Q: What does HISS give for aluminum replacing zinc paired with the oxygen self-interstitial in IGZO in P2/m (cation-ordered structure, total magnetic moment 1 μB for q = 0 and 0 μB for q = -1) (remark: one charge is never the lowest (negative U); such values missed their lab check)?
A: The E_rel (q = 0, from the q = -1 geometry) is 1.53 eV, the Huang–Rhys factor S for relaxation in charge state 0 from the geometry of charge state -1 is 47, the ħω_eff, charge state q = 0, along the 0/-1 configuration coordinate is 30 meV, the E_rel (q = -1, from the q = 0 geometry) is 2.07 eV, the Huang–Rhys factor S for relaxation in charge state -1 from the geometry of charge state 0 is 59 and the ħω_eff, charge state q = -1, along the 0/-1 configuration coordinate is 33 meV.

Q: What does DFT-HSE06 give for an oxygen vacancy paired with an interstitial hydrogen atom in HZO in Pc (O site, 2 Hf + 1 Zr neighbours at a mean 2.11 Å, net moment 1 μB at charge +2 and 0 μB at charge +1, metastable form at charge +1) (remark: one charge is never the lowest (negative U); the pair isn't bound at some charges; such values missed their lab check)?
A: The E_rel (q = +2, from the q = +1 geometry) is 0.96 eV, the Huang–Rhys factor S for relaxation in charge state +2 from the geometry of charge state +1 is 30, the ħω_eff, charge state q = +2, along the +2/+1 configuration coordinate is 26 meV, the E_rel (q = +1, from the q = +2 geometry) is 0.87 eV, the Huang–Rhys factor S for relaxation in charge state +1 from the geometry of charge state +2 is 27 and the ħω_eff, charge state q = +1, along the +2/+1 configuration coordinate is 25 meV.

Q: What does HISS give for silver replacing titanium in antiferrodistortive STO (overall spin moment 1 μB when the defect charge is -2, 0 μB when it is -3) (remark: depends on the cell's size; may include a distortion of the host itself; such values missed their lab check)?
A: The E_rel (q = -2, from the q = -3 geometry) is 1.18 eV, the Huang–Rhys factor S for relaxation in charge state -2 from the geometry of charge state -3 is 44, the ħω_eff, charge state q = -2, along the -2/-3 configuration coordinate is 21 meV, the E_rel (q = -3, from the q = -2 geometry) is 1.13 eV, the Huang–Rhys factor S for relaxation in charge state -3 from the geometry of charge state -2 is 43 and the ħω_eff, charge state q = -3, along the -2/-3 configuration coordinate is 21 meV.

Q: What does DFT-r2SCAN give for germanium replacing lanthanum in hexagonal lanthana in P-3m1 (total spin moment of 1 μB in the 0 charge state and 0 μB in the -1 charge state, with a metastable structure in the 0 charge state) (remark: one charge is never the lowest (negative U); such values missed their lab check)?
A: The E_rel (q = 0, from the q = -1 geometry) is 1.10 eV, the Huang–Rhys factor S for relaxation in charge state 0 from the geometry of charge state -1 is 30, the ħω_eff, charge state q = 0, along the 0/-1 configuration coordinate is 32 meV, the E_rel (q = -1, from the q = 0 geometry) is 1.22 eV, the Huang–Rhys factor S for relaxation in charge state -1 from the geometry of charge state 0 is 34 and the ħω_eff, charge state q = -1, along the 0/-1 configuration coordinate is 31 meV.

Q: What does HISS give for gold replacing titanium in rutile titanium dioxide in P42/mnm (overall spin moment 0 μB when the defect charge is +1, 1 μB when it is 0) (remark: one charge is never the lowest (negative U); depends on the cell's size; a lower state was found; such values missed their lab check)?
A: The E_rel (q = +1, from the q = 0 geometry) is 1.22 eV, the Huang–Rhys factor S for relaxation in charge state +1 from the geometry of charge state 0 is 17, the ħω_eff, charge state q = +1, along the +1/0 configuration coordinate is 66 meV, the E_rel (q = 0, from the q = +1 geometry) is 1.23 eV, the Huang–Rhys factor S for relaxation in charge state 0 from the geometry of charge state +1 is 18 and the ħω_eff, charge state q = 0, along the +1/0 configuration coordinate is 64 meV.

Q: What does HISS give for palladium replacing zirconium in monoclinic zirconium dioxide (overall spin moment 1 μB when the defect charge is -3, 0 μB when it is -4) (remark: it has rearranged away from the named sites; a lower electronic state was found; such values missed their lab check)?
A: The E_rel (q = -3, from the q = -4 geometry) is 2.03 eV and the E_rel (q = -4, from the q = -3 geometry) is 1.89 eV.

Task: estimate the HISS result for iron replacing gallium paired with a gallium vacancy in wurtzite gallium nitride in P63mc (overall spin moment 3 μB when the defect charge is +1, 2 μB when it is 0) (remark: the spin is unsure; may be a broken-symmetry spin state; such values missed their lab check).
Answer: E_rel (q = +1, from the q = 0 geometry) 0.71 eV, Huang–Rhys factor S for relaxation in charge state +1 from the geometry of charge state 0 17, ħω_eff, charge state q = +1, along the +1/0 configuration coordinate 36 meV, E_rel (q = 0, from the q = +1 geometry) 0.58 eV, Huang–Rhys factor S for relaxation in charge state 0 from the geometry of charge state +1 14 and ħω_eff, charge state q = 0, along the +1/0 configuration coordinate 36 meV

Task: estimate the DFT-r2SCAN result for magnesium replacing gallium paired with a gallium vacancy in monoclinic gallium(III) oxide (Ga sites with 4 O ligands, mean bond length 1.84 Å, and 6 O ligands, mean bond length 2.00 Å, net spin moment 2 μB when the charge is -2 and 1 μB when it is -3, metastable geometry at charge -3) (remark: the pair isn't bound at some charges; its two charges lie on unlike sites; such values missed their lab check).
Answer: E_rel (q = -2, from the q = -3 geometry) 0.93 eV, Huang–Rhys factor S for relaxation in charge state -2 from the geometry of charge state -3 22, ħω_eff, charge state q = -2, along the -2/-3 configuration coordinate 34 meV, E_rel (q = -3, from the q = -2 geometry) 1.00 eV, Huang–Rhys factor S for relaxation in charge state -3 from the geometry of charge state -2 22 and ħω_eff, charge state q = -3, along the -2/-3 configuration coordinate 39 meV

Task: estimate the HISS result for interstitial B in alpha-quartz SiO2 in P3221 (net spin 0 μB at charge +1 and 1 μB at charge 0, in a metastable form at charge 0) (remark: one charge is never the lowest (negative U); from an extrapolated curve; such values missed their lab check).
Answer: E_rel (q = 0, from the q = +1 geometry) 1.79 eV and Huang–Rhys factor S for relaxation in charge state 0 from the geometry of charge state +1 67

Task: estimate the HISS result for carbon at a substitutional site paired with an interstitial chromium atom in diamond cubic silicon in Fd-3m (total spin moment of 5 μB in the +1 charge state and 4 μB in the 0 charge state, with a metastable structure in the +1 charge state) (remark: the pair isn't bound at some charges; a lower electronic state isn't ruled out; such values missed their lab check).
Answer: E_rel (q = +1, from the q = 0 geometry) 0.47 eV, Huang–Rhys factor S for relaxation in charge state +1 from the geometry of charge state 0 18, ħω_eff, charge state q = +1, along the +1/0 configuration coordinate 26 meV, ħω_eff, charge state q = 0, along the +1/0 configuration coordinate 20 meV and emission FWHM at 0 K for hole capture in charge state 0 0.08 eV

Task: estimate the DFT-r2SCAN result for osmium replacing cadmium in zinc-blende cadmium telluride (overall spin moment 2 μB when the defect charge is 0, 3 μB when it is -1) (remark: the spin is unsure; such values missed their lab check).
Answer: E_rel (q = 0, from the q = -1 geometry) 0.18 eV, Huang–Rhys factor S for relaxation in charge state 0 from the geometry of charge state -1 20, ħω_eff, charge state q = 0, along the 0/-1 configuration coordinate 8 meV, E_rel (q = -1, from the q = 0 geometry) 0.19 eV, Huang–Rhys factor S for relaxation in charge state -1 from the geometry of charge state 0 20 and ħω_eff, charge state q = -1, along the 0/-1 configuration coordinate 8 meV

Q: What does DFT-r2SCAN give for an interstitial platinum atom in alpha-aluminum oxide (overall spin moment 0 μB when the defect charge is +4, 1 μB when it is +3) (remark: the same atoms are lower as another defect; an unsure charge correction; such values missed their lab check)?
A: The E_rel (q = +4, from the q = +3 geometry) is 1.60 eV, the Huang–Rhys factor S for relaxation in charge state +4 from the geometry of charge state +3 is 21, the ħω_eff, charge state q = +4, along the +4/+3 configuration coordinate is 69 meV, the E_rel (q = +3, from the q = +4 geometry) is 1.71 eV, the Huang–Rhys factor S for relaxation in charge state +3 from the geometry of charge state +4 is 24 and the ħω_eff, charge state q = +3, along the +4/+3 configuration coordinate is 63 meV.

Q: What does DFT-r2SCAN give for Al on Si's site next to a vacancy of C in 4H-SiC in P63mc (on the hexagonal site of Si and the quasi-cubic site of C, net spin 0 μB at charge -1 and 1 μB at charge -2, in a metastable form at charge -1) (remark: the spin is unsure; a lower electronic state was found; such values missed their lab check)?
A: The E_rel (q = -1, from the q = -2 geometry) is 0.51 eV, the Huang–Rhys factor S for relaxation in charge state -1 from the geometry of charge state -2 is 13, the ħω_eff, charge state q = -1, along the -1/-2 configuration coordinate is 34 meV, the E_rel (q = -2, from the q = -1 geometry) is 0.51 eV, the Huang–Rhys factor S for relaxation in charge state -2 from the geometry of charge state -1 is 13 and the ħω_eff, charge state q = -2, along the -1/-2 configuration coordinate is 35 meV.

Q: What does DFT-r2SCAN give for a vacancy of As in zinc-blende AlAs in F-43m (net spin 1 μB at charge 0 and 0 μB at charge -1) (remark: one charge is never the lowest (negative U); such values missed their lab check)?
A: The E_rel (q = 0, from the q = -1 geometry) is 0.47 eV, the Huang–Rhys factor S for relaxation in charge state 0 from the geometry of charge state -1 is 29, the ħω_eff, charge state q = 0, along the 0/-1 configuration coordinate is 15 meV, the E_rel (q = -1, from the q = 0 geometry) is 0.56 eV, the Huang–Rhys factor S for relaxation in charge state -1 from the geometry of charge state 0 is 26 and the ħω_eff, charge state q = -1, along the 0/-1 configuration coordinate is 21 meV.

Task: estimate the DFT-HSE06 result for vanadium replacing magnesium in periclase (magnesium oxide) (overall spin moment 2 μB when the defect charge is +1, 3 μB when it is 0) (remark: such values missed their lab check).
Answer: E_rel (q = +1, from the q = 0 geometry) 1.27 eV, Huang–Rhys factor S for relaxation in charge state +1 from the geometry of charge state 0 15, ħω_eff, charge state q = +1, along the +1/0 configuration coordinate 79 meV, E_rel (q = 0, from the q = +1 geometry) 1.29 eV, Huang–Rhys factor S for relaxation in charge state 0 from the geometry of charge state +1 16 and ħω_eff, charge state q = 0, along the +1/0 configuration coordinate 78 meV

Q: What does HISS give for phosphorus replacing silicon paired with a nitrogen vacancy in beta-silicon nitride (N sublattice position coordinated by 3 Si atoms, mean separation 1.74 Å, total spin magnetization 1 μB (charge state -1), 0 μB (charge state -2)) (remark: one charge is never the lowest (negative U); such values missed their lab check)?
A: The E_rel (q = -1, from the q = -2 geometry) is 1.50 eV, the Huang–Rhys factor S for relaxation in charge state -1 from the geometry of charge state -2 is 25, the ħω_eff, charge state q = -1, along the -1/-2 configuration coordinate is 56 meV, the E_rel (q = -2, from the q = -1 geometry) is 1.51 eV, the Huang–Rhys factor S for relaxation in charge state -2 from the geometry of charge state -1 is 29 and the ħω_eff, charge state q = -2, along the -1/-2 configuration coordinate is 47 meV.

Q: What does DFT-HSE06 give for chromium replacing zinc in cubic zinc selenide (overall spin moment 3 μB when the defect charge is +1, 4 μB when it is 0) (remark: such values missed their lab check)?
A: The E_rel (q = +1, from the q = 0 geometry) is 0.33 eV, the Huang–Rhys factor S for relaxation in charge state +1 from the geometry of charge state 0 is 21, the ħω_eff, charge state q = +1, along the +1/0 configuration coordinate is 14 meV, the E_rel (q = 0, from the q = +1 geometry) is 0.36 eV, the Huang–Rhys factor S for relaxation in charge state 0 from the geometry of charge state +1 is 22 and the ħω_eff, charge state q = 0, along the +1/0 configuration coordinate is 15 meV.

Task: estimate the DD-r²SCAN result for vanadium (V, which isn't a vacancy) on Zn's site in zinc-blende ZnS in F-43m (net spin 2 μB at charge +1 and 3 μB at charge 0) (remark: such values missed their lab check).
Answer: E_rel (q = +1, from the q = 0 geometry) 0.52 eV, Huang–Rhys factor S for relaxation in charge state +1 from the geometry of charge state 0 20, ħω_eff, charge state q = +1, along the +1/0 configuration coordinate 25 meV, E_rel (q = 0, from the q = +1 geometry) 0.52 eV, Huang–Rhys factor S for relaxation in charge state 0 from the geometry of charge state +1 20 and ħω_eff, charge state q = 0, along the +1/0 configuration coordinate 24 meV

Q: What does DD-r²SCAN give for iron replacing boron in c-boron nitride (total spin moment of 4 μB in the +1 charge state and 5 μB in the 0 charge state, with a metastable structure in the +1 charge state) (remark: a lower electronic state was found; such values missed their lab check)?
A: The E_rel (q = +1, from the q = 0 geometry) is 0.39 eV, the Huang–Rhys factor S for relaxation in charge state +1 from the geometry of charge state 0 is 3.6, the ħω_eff, charge state q = +1, along the +1/0 configuration coordinate is 90 meV, the E_rel (q = 0, from the q = +1 geometry) is 0.45 eV, the Huang–Rhys factor S for relaxation in charge state 0 from the geometry of charge state +1 is 3.9 and the ħω_eff, charge state q = 0, along the +1/0 configuration coordinate is 101 meV.

Q: What does r²SCAN+rVV10 with HSE06 band edges give for an interstitial tungsten atom in Ge4Se3S in P-1 (alloy with ordered site occupancies) (remark: a lower state may be missing; a charge may not be stable; unreliable, as a larger cell changes the relaxation energy greatly)?
A: The relaxation energy for electron capture in charge state +1 is 0.20 eV and the mean phonon energy of the q → q − 1 electron-capture transition with q = +1 is 28 meV.

Q: What does DFT-r2SCAN give for copper replacing indium in zinc-blende indium phosphide in F-43m (overall spin moment 2 μB when the defect charge is 0, 1 μB when it is -1) (remark: such values missed their lab check)?
A: The E_rel (q = 0, from the q = -1 geometry) is 0.06 eV, the Huang–Rhys factor S for relaxation in charge state 0 from the geometry of charge state -1 is 3.9, the ħω_eff, charge state q = 0, along the 0/-1 configuration coordinate is 11 meV, the E_rel (q = -1, from the q = 0 geometry) is 0.07 eV, the Huang–Rhys factor S for relaxation in charge state -1 from the geometry of charge state 0 is 4.3 and the ħω_eff, charge state q = -1, along the 0/-1 configuration coordinate is 12 meV.

Q: What does DFT-HSE06 give for osmium replacing gallium in cubic gallium arsenide (overall spin moment 0 μB when the defect charge is +1, 1 μB when it is 0) (remark: such values missed their lab check)?
A: The E_rel (q = +1, from the q = 0 geometry) is 0.16 eV, the Huang–Rhys factor S for relaxation in charge state +1 from the geometry of charge state 0 is 11, the ħω_eff, charge state q = +1, along the +1/0 configuration coordinate is 13 meV, the E_rel (q = 0, from the q = +1 geometry) is 0.16 eV, the Huang–Rhys factor S for relaxation in charge state 0 from the geometry of charge state +1 is 11 and the ħω_eff, charge state q = 0, along the +1/0 configuration coordinate is 14 meV.

Task: estimate the HISS result for F on O's site next to a vacancy of In in bixbyite In2O3 in Ia-3 (on the In site with 6 O neighbours at a mean 2.19 Å, net spin 2 μB at charge +2 and 1 μB at charge +1) (remark: the same atoms are lower as another defect; such values missed their lab check).
Answer: E_rel (q = +2, from the q = +1 geometry) 1.20 eV, Huang–Rhys factor S for relaxation in charge state +2 from the geometry of charge state +1 37, ħω_eff, charge state q = +2, along the +2/+1 configuration coordinate 29 meV, E_rel (q = +1, from the q = +2 geometry) 1.26 eV, Huang–Rhys factor S for relaxation in charge state +1 from the geometry of charge state +2 36 and ħω_eff, charge state q = +1, along the +2/+1 configuration coordinate 32 meV

Task: estimate the DFT-HSE06 result for a germanium vacancy in argutite (germania) (overall spin moment 1 μB when the defect charge is -3, 0 μB when it is -4) (remark: such values missed their lab check).
Answer: E_rel (q = -3, from the q = -4 geometry) 0.97 eV, Huang–Rhys factor S for relaxation in charge state -3 from the geometry of charge state -4 20, ħω_eff, charge state q = -3, along the -3/-4 configuration coordinate 40 meV, E_rel (q = -4, from the q = -3 geometry) 1.54 eV, Huang–Rhys factor S for relaxation in charge state -4 from the geometry of charge state -3 30 and ħω_eff, charge state q = -4, along the -3/-4 configuration coordinate 46 meV